Simulation summary

barium tellurite in P2$_1$; r2SCAN; number of 5p electrons per barium atom in filled states: 5.9; band center ε_5p − E$_{VBM}$ of occupied Ba states: -10.22 eV; number of 5s electrons per tellurium atom in filled states: 1.3; band center ε_5s − E$_{VBM}$ of occupied Te states: -7.60 eV; number of 5p electrons per tellurium atom in filled states: 2.0; band center ε_5p − E$_{VBM}$ of occupied Te states: -3.46 eV
Mg$_2$Rh$_4$InGe in P4/mmm; r2SCAN; number of 4s electrons per germanium atom in filled states: 1.4; DOS-weighted average of E − E$_F$ over occupied Ge 4s states: -9.73 eV; number of 4p electrons per germanium atom in filled states: 2.9; DOS-weighted average of E − E$_F$ over occupied Ge 4p states: -4.38 eV
ScAgBi$_2$ in P4/nmm; r2SCAN+rVV10; number of 3d electrons per scandium atom in filled states: 1.9; DOS-weighted average of E − E$_F$ over occupied Sc 3d states: -1.84 eV; number of 4d electrons per silver atom in filled states: 9.8; DOS-weighted average of E − E$_F$ over occupied Ag 4d states: -5.03 eV; number of 6s electrons per bismuth atom in filled states: 1.8; DOS-weighted average of E − E$_F$ over occupied Bi 6s states: -11.17 eV
La2RuZn16 in R3m; r2SCAN; number of 5d electrons per lanthanum atom in filled states: 3.2; DOS-weighted average of E − E$_F$ over occupied La 5d states: -2.04 eV; number of 4f electrons per lanthanum atom in filled states: 0.2; DOS-weighted average of E − E$_F$ over occupied La 4f states: -1.49 eV; number of 4d electrons per ruthenium atom in filled states: 8.0; DOS-weighted average of E − E$_F$ over occupied Ru 4d states: -1.70 eV
C$_7$H$_6$AuCl$_3$N$_2$ in Cc; r2SCAN+rVV10; number of 1s electrons per hydrogen atom in filled states: 0.6; band center ε_1s − E$_{VBM}$ of occupied H states: -5.78 eV; number of 3p electrons per chlorine atom in filled states: 5.4; band center ε_3p − E$_{VBM}$ of occupied Cl states: -1.63 eV
In$_7$Al in Fm$\bar{3}$m; r2SCAN; number of 5s electrons per indium atom in filled states: 1.3; DOS-weighted average of E − E$_F$ over occupied In 5s states: -4.56 eV; number of 5p electrons per indium atom in filled states: 1.7; DOS-weighted average of E − E$_F$ over occupied In 5p states: -3.81 eV; number of 3p electrons per aluminum atom in filled states: 1.7; DOS-weighted average of E − E$_F$ over occupied Al 3p states: -3.51 eV
Mn6Ga2CN in Fm-3m; r2SCAN; number of 3d electrons per manganese atom in filled states: 5.6; DOS-weighted average of E − E$_F$ over occupied Mn 3d states: -3.19 eV; number of 4s electrons per gallium atom in filled states: 1.4; DOS-weighted average of E − E$_F$ over occupied Ga 4s states: -7.64 eV; number of 4p electrons per gallium atom in filled states: 2.7; DOS-weighted average of E − E$_F$ over occupied Ga 4p states: -3.50 eV
C$_5$H$_{12}$N$_2$O in P2$_1$/c; r2SCAN+rVV10; number of 2p electrons per nitrogen atom in filled states: 4.0; band center ε_2p − E$_{VBM}$ of occupied N states: -4.91 eV
Bi3GaTe6 in Cmc21; r2SCAN+rVV10; number of 5s electrons per tellurium atom in filled states: 1.8; band center ε_5s − E$_{VBM}$ of occupied Te states: -10.69 eV; number of 5p electrons per tellurium atom in filled states: 4.3; band center ε_5p − E$_{VBM}$ of occupied Te states: -2.15 eV
Nb$_2$MoCu in P4/mmm; r2SCAN; number of 4d electrons per niobium atom in filled states: 4.3; DOS-weighted average of E − E$_F$ over occupied Nb 4d states: -2.27 eV; number of 4d electrons per molybdenum atom in filled states: 5.3; DOS-weighted average of E − E$_F$ over occupied Mo 4d states: -2.27 eV; number of 3d electrons per copper atom in filled states: 9.6; DOS-weighted average of E − E$_F$ over occupied Cu 3d states: -3.37 eV
Li$_2$VTeO$_6$ in Pnn2; r2SCAN; number of 3d electrons per vanadium atom in filled states: 2.9; band center ε_3d − E$_{VBM}$ of occupied V states: -3.61 eV; number of 5s electrons per tellurium atom in filled states: 0.7; band center ε_5s − E$_{VBM}$ of occupied Te states: -10.80 eV; number of 5p electrons per tellurium atom in filled states: 1.2; band center ε_5p − E$_{VBM}$ of occupied Te states: -6.93 eV
TlCaZrF$_7$ in Cmcm; r2SCAN; number of 6s electrons per thallium atom in filled states: 1.9; band center ε_6s − E$_{VBM}$ of occupied Tl states: -1.24 eV; number of 6p electrons per thallium atom in filled states: 0.3; band center ε_6p − E$_{VBM}$ of occupied Tl states: -2.47 eV; number of 4d electrons per zirconium atom in filled states: 1.5; band center ε_4d − E$_{VBM}$ of occupied Zr states: -3.43 eV